Task: estimate the HSE06 on r2SCAN geometries result for Br-substituted ZnTe (F-43m, Te-site dopant fraction 6.25%, dopant concentration 1.1×10²¹ cm⁻³) (periodically arranged neutral impurities, cell dimensions from r2SCAN+rVV10 for the undoped crystal, no spin-orbit interaction) (remark: not checked against measurements; the band is ill-defined at some k-points; the Fermi level is uncertain; the sampled k-points may miss some valleys).
Answer: εF − εc 0.766 eV

Task: estimate the PBEsol on HSE06 geometries result for B on Si's site next to P on Si's site in HfSiO4 (space group I41/amd) (charge -1, spin 1/2, about C1 symmetry, nucleus: P with 4 O at 1.60 to 1.68 Å, part of the defect and with the most spin) (remark: this charge is never the stable one; the isotropic part lacks core polarization; in a test radical the isotropic part was over 25% off the all-electron value).
Answer: ³¹P isotropic hyperfine interaction a_iso 2741 MHz and ³¹P dipolar HFC A_dip (A∥ = A_iso + 2A_dip) 112 MHz

Task: estimate the r2SCAN molecular dynamics result for one impact of a neutral 15 eV Ar atom on bare amorphous InGaZnO4 (normal incidence, aimed at a point 0.1 Å from the middle of the widest gap between the top atoms, trajectory passing 1.13 Å from O 1.8 Å below the top and 1.83 Å from Zn 2.4 Å below the top, slab at 0 K, depth measured down from the host's highest atom, negative above it) (remark: the total energy wasn't well conserved; one trajectory, not a mean; a learned potential made the glass).
Answer: potential energy change ΔV at 58 fs along the trajectory 6.08 eV, potential energy change ΔV at 87.4 fs along the trajectory 8.29 eV, potential energy change ΔV at 165.4 fs along the trajectory 8.13 eV, potential energy change ΔV at 228.4 fs along the trajectory 7.34 eV, potential energy change ΔV at 270.4 fs along the trajectory 7.38 eV and potential energy change ΔV at 312.4 fs along the trajectory 6.48 eV

Q: What does HSE06 give for O_i near the SiO2/Si3N4 interface (on the a-SiO2 side, 0.5 Å from interface 2, bonds to Si: 2 at charge +2, 2 at charge -2) (remark: one site in one model; the defect moves or rebonds away from this site)?
A: The net spin magnetic moment in charge state +2 is 0.00 μB, the d(O–Si), shortest bond of the O atom, q = +2 is 1.592 Å and the IAO charge on the oxygen atom (q = +2) is -0.89 e.

Task: estimate the r2SCAN result for an O atom (bonded to 1 Ga and 3 Zn; 2.82 Å from the defect) (the lower in shift of 2 such) at an O vacancy (charge 0; the missing O was bonded to 4 Zn; nearest metals Zn at 1.5 Å, Zn at 1.6 Å, Zn at 1.9 Å, Zn at 2.2 Å and Zn at 3.1 Å) in amorphous Ga-Zn mixed oxide with a molar Ga-to-Zn ratio of 1:2 (remark: not checked against measurements; a learned potential made the glass; with the core hole its sign may differ).
Answer: O 1s XPS binding energy shift (initial-state approximation) referenced to the mean of all O sites in the defect-free film 0.06 eV and ΔEB(O 1s, initial state) with respect to the same site in the defect-free cell 0.08 eV

Q: What does PBEsol give for Sn substituting for Ti at an ⟨a⟩-type edge dislocation on the prismatic plane in hexagonal Ti (titanium) (space group P63/mmc) (1/3⟨11-20⟩(1-100) slip system, line direction ξ = [0001], 1 defect per 9.2 Å of line length)?
A: The bulk value of the shortest Sn bond length is 2.88 Å and the Lowdin charge of Sn, bulk is -0.71 e.

Q: What does r2SCAN give for an O atom (bonded to 3 Ga; 3.82 Å from the defect) at an O vacancy holding one H (charge +1; as H on metal; the missing O was bonded to 2 Ga and 1 Zn; nearest metals Ga at 1.8 Å, Ga at 2.2 Å, Zn at 2.4 Å, Ga at 2.9 Å and Ga at 3.1 Å) in amorphous Ga-Zn mixed oxide with a molar Ga-to-Zn ratio of 5:1 (remark: such values missed their lab check; a learned potential made the glass)?
A: The NQCC C_Q for ¹⁷O is 4.42 MHz and the asymmetry parameter η of the electric field gradient tensor is 0.41.

Q: What does PBEsol give for the band of the rock of CH3 bonded to three Ru (4 modes per cell) at the reacting site before the step AlMe2* → AlMe* + Me* (earlier: AlMe3 monomer dissociates at its bond to Me) on clean (0001) surface of ruthenium (1.0 nm² supercell) (remark: such values missed their lab check in r2SCAN+rVV10; one Me had left the Al atom beforehand, which the equation doesn't show; other bonds also changed, which the equation doesn't show)?
A: The mean harmonic wavenumber weighted by IR intensity is 425 1/cm.

Task: estimate the RPBE result for a perfect crystal of fcc Cu (strained in tension perpendicular to (553) at 0 K, lateral lattice vectors frozen, shear not allowed, minimal cell and hence no slip, tensile stress > 0).
Answer: normal stress σ at a strain of 30% 17.2 GPa and normal stress σ at a strain of 33% 16.2 GPa

Task: estimate the DD-r2SCAN result for a substitutional P atom neighboring a substitutional Sb atom in diamond-cubic germanium (space group Fd-3m) (M_tot = 0 μ_B at q = +2, M_tot = 1 μ_B at q = +1) (remark: one charge is never the lowest (negative U); the pair isn't bound at some charges).
Answer: (+2/+1) double donor level above the valence band 0.38 eV and (+2/+1) double donor level below the conduction band 0.32 eV

Q: What does ωB97X-D3(BJ) give for the gas-phase reaction Ru(C2H5)Cp(CO) + Si(NH2)(OSiH3)3 → RuH(NHSi(OSiH3)3)(C2H5)Cp(CO) (second reactant: a molecular model of an amino group on oxide; surface modeled: silicon oxynitride) (remark: a species has a lower, rearranged form)?
A: The Hirshfeld partial charge on Ru in the reaction product is 0.44 e.

Q: What does HSE06 give for a Zn dopant on a Sn site neighboring an interstitial H atom in rutile stannic oxide (space group P42/mnm) (energetically preferred configuration in each charge state) (remark: not checked against measurements)?
A: The relaxation volume ΔV_rel of the -1 charge state, Fermi energy at the valence band edge is 3.5 Å³, the relaxation volume at charge -1, Fermi level at the bottom of the conduction band is -5.4 Å³, the formation energy shift per percent of tensile biaxial (001) strain, q = -1, at EF = EV is -85 meV/%, the rate of change of the formation energy with uniaxial-stress tensile strain along [100], q = -1, Fermi energy at the valence band edge, lowest value over orientations is -23 meV/% and the formation energy change per unit tensile strain under [100] uniaxial stress, highest value over orientations, q = -1, EF at the valence band maximum is -12 meV/%.

Task: estimate the PBEsol ΔSCF on r2SCAN+rVV10 geometries result for an O atom (in CO; bonded to C; one of 2 alike) of the adsorbed product of the step W(CO)5* → W(CO)4* + CO* (earlier: W(CO)6 dissociates at its bond to CO) on bare Al(111) (coverage 0.91 per nm²) (remark: its lab check passed, but had no case like this; the product may have lower forms).
Answer: O 1s binding energy (referenced to the Fermi level, calibrated to one measured line) 532.57 eV

Q: What does ωB97M-V/C-PCM//B3LYP-D4 give for the aqueous cleavage of the Si-N bond of Si(CH2SiH3)(OH)2-NHSiH3 (a cluster model of SiCN) by H2PO4⁻ (3 further explicit waters, etchant at 1 mol/L, associative path) (remark: this method missed its lab check)?
A: The G(reactant complex) − G(separated reactants) at 25 °C is 13.8 kJ mol⁻¹, the ΔG of TS1 for Si-O bond formation at 25 °C with respect to the separate reactants is 69.2 kJ mol⁻¹, the ΔGIM relative to the sum of the isolated reactants (adduct intermediate, T = 25 °C) is 6.1 kJ mol⁻¹ and the ΔG of the product complex vs. separated reactants (25 °C) is -31.3 kJ mol⁻¹.

Q: What does DD-r2SCAN give for a Mg dopant on a Hf site neighboring an interstitial H atom in monoclinic hafnium dioxide (space group P21/c) (M_tot = 0 μ_B at q = +1, M_tot = 1 μ_B at q = 0) (remark: one charge is never the lowest (negative U); one vibration describes it poorly; from an extrapolated curve; such values missed their lab check)?
A: The Huang-Rhys parameter for charge state +1, from the relaxed geometry of charge state 0 is 43 and the Huang-Rhys parameter for charge state 0, from the relaxed geometry of charge state +1 is 150.

Q: What does optB88-vdW on rev-vdW-DF2 geometries give for an ordered monolayer of C6H6O (R-OH → RO* + ½ H2, R = phenyl) on bare TiN(100) (4.48 molecules per nm², 2 per cell) (remark: this kind of calculation missed its lab check; such changes were mostly too negative; noisy by about 0.05 eV)?
A: The work function change upon coating is 0.80 eV.

Task: estimate the harmonic transition-state theory on optB88-vdW//rev-vdW-DF2 result for the reaction ScCp2Cl* → ScCp2* + Cl* on Al/Sc-terminated Al3Sc(111) precovered with 3.4 CH3CH(CH2)CH3 per nm² (2.03 nm² cell) (remark: the same calculation in rev-vdW-DF2 missed its lab check on clean surfaces' barriers; the barrier may be too high, as the path starts above the reactants' lowest state; may be too fast, as any rise to the separated fragments isn't counted).
Answer: log₁₀ of the forward rate constant kf (s⁻¹) at 200 °C -5.0, log₁₀ of the forward rate constant kf (s⁻¹) at 300 °C -2.2, log₁₀ of the forward rate constant kf (s⁻¹) at 400 °C -0.2 and common logarithm of the reaction probability per surface collision from the gas phase at 300 °C, layer blocking not included -13.3

Q: What does r2SCAN give for interstitial boron (B) at the metastable coincident interface between N-terminated WC-type TaN(0001) and Al-terminated θ-CuAl2(001) (one impurity atom per 1.08 nm², near-coincidence match of 3:15 surface cells, in-plane rotation 15°, misfit accommodated by straining TaN 0.1% and -3.7%) (remark: this method missed its lab check; an idealized interface, with no sites tried inside the TaN; the clean interface may be only metastable; a lower structure may exist; the fracture surfaces are metastable; the conductor would break within itself first)?
A: The free-surface minus interface segregation energy per solute atom (Rice-Wang, negative = embrittling), with the solute on the CuAl2 fracture surface is -0.17 eV and the segregation-induced change in W_sep per unit area (solute staying on the CuAl2 fracture surface) is -0.03 J m⁻².

Task: estimate the HSE06 result for B on Si's site next to Pt on Si's site in diamond cubic Si (space group Fd-3m) (net spin 1 μB at charge 0 and 0 μB at charge -1) (remark: such values missed their lab check).
Answer: free-to-bound emission linewidth at 0 K (electron capture in charge state 0) 0.11 eV and free-to-bound emission linewidth at 0 K (hole capture in charge state -1) 0.11 eV

Task: estimate the binary-encounter-Bethe (BEB) theory on G0W0 levels//ωB97X-D3(BJ) result for gaseous PdCp (name: (cyclopentadienyl)palladium) (remark: not checked against measurements; a structure keeps a stray imaginary mode).
Answer: total electron impact ionisation cross-section at 50 eV 19.5 Å², total electron impact ionisation cross-section at 70 eV 20.3 Å², total electron impact ionisation cross-section at 100 eV 19.7 Å², total electron impact ionisation cross-section at 200 eV 15.7 Å², total electron impact ionisation cross-section at 500 eV 9.34 Å² and total electron impact ionisation cross-section at 1000 eV 5.69 Å²

Q: What does HSE06 give for an interstitial N atom in zinc-blende GeSi (ordered cell, defect charge +1) (remark: rough, as its electronic state depends on the k-points)?
A: The N self-force constant along the softest principal axis is 3.1 eV/Å², the middle eigenvalue of the on-site force-constant matrix of N is 23.6 eV/Å² and the largest eigenvalue of the on-site force-constant matrix of N is 31.4 eV/Å².

Task: estimate the RPBE on rescaled rev-vdW-DF2 geometries result for the N-terminated (10-11) surface of epsilon-phase TaN containing one Ni-on-Ta point defect at a depth of 3.3 Å (remark: the same calculation in rev-vdW-DF2 missed its lab check on pure metals).
Answer: substitution energy E_sub (Ni from FM bulk Ni, Ta to bulk Ta) 2.99 eV

Task: estimate the harmonic transition-state theory on r2SCAN+rVV10//rev-vdW-DF2 result for Cl loss from SiH3Cl* to give SiH3* and Cl* on the Si-terminated (10-12) facet of TaSi2 already carrying 6.5 I adatoms per nm² (1.53 nm² surface supercell) (remark: the same calculation in rev-vdW-DF2 missed its lab check on clean surfaces' barriers; the barrier may be far too high, as the path may not begin at the reactant's lowest pose; the surface itself rearranges; the search may have missed a lower arrangement of the layer).
Answer: common logarithm of the reaction probability per surface collision from the gas phase at 300 °C, layer blocking not included -18.2

Task: estimate the HSE06 result for Ag on Mg's site in MgZn3Se4 (space group P-43m) (an ordered alloy).
Answer: nearest-neighbour Ag–Se distance, charge state +1 2.52 Å, Ag displacement from the ideal lattice site, charge state +1 0.14 Å, nearest-neighbour Ag–Se distance, charge state 0 2.56 Å, Ag displacement from the ideal lattice site, charge state 0 0.02 Å, nearest-neighbour Ag–Se distance, charge state -1 2.58 Å and Ag displacement from the ideal lattice site, charge state -1 0.01 Å